Within N12, HfCuAg3Zn (space group R3m) is found to have an average DOS within approximately ±0.2 eV of the Fermi level of 0.300 states/eV per atom.